Within PBE, W$_3$Pd$_8$Ni$_{12}$Si$_6$ in Fm$\bar{3}$m is found to have a volume of 13 Å³/atom.